A neutral W vacancy (site 1 of 3) in TaNbW4Mo2 [P-4m2] (32-atom cell, from the pure elements) was studied in DFT (r2SCAN), where its defect formation energy equals 5.34 eV. A (110)-oriented film of MnRhTe (manganese rhodium telluride) (about 11 Å thick (on the ordered crystal's own axes)) was studied in optB88-vdW, where its E_vac − EF equals 4.36 eV. Within hybrid DFT (HSE06), the (0001) face of Sc4Co2Cu intermetallic [R-3m, No. 166] (21.1 Å film) is found to have an electronic density of states near the Fermi level (within about 0.2 eV) of 0.547 states/eV per atom. Within hybrid DFT (HSE06), a neutral Pd-on-Y antisite in Y3PdAl5 [P31m] (27-atom cell) is found to have an electronic density of states near the Fermi level (within about 0.4 eV) of 0.349 states/eV per atom. Within BEEF-vdW, the (001) face of BaAu2VSe4 (barium gold vanadium selenide) [I222, No. 23] (8.3 Å film) (remark: doubtful: it includes the strain energy of another functional's geometry) is found to have a surface energy per unit area of 0.24 J m-2. Within DFT (PBEsol), a neutral vacant Ta site (VTa) (6-fold site) in B3SnTa4 [P6_3/mmc, No. 194] (48-atom cell) is found to have an electronic density of states near the Fermi level (within about 0.4 eV) of 0.295 states/eV per atom. Within hybrid DFT (HSE06), Sc2ZnN (scandium zinc nitride) [Cmcm, No. 63] (remark: doubtful: it includes the strain energy of another functional's geometry) is found to have a formation energy from the elements of -1.19 eV per atom. Pd3Bi2S2 (palladium bismuth sulfide) [C2/m, No. 12] was studied in hybrid DFT (HSE06), where its electronic density of states near the Fermi level (within about 0.4 eV) equals 0.235 states/eV per atom.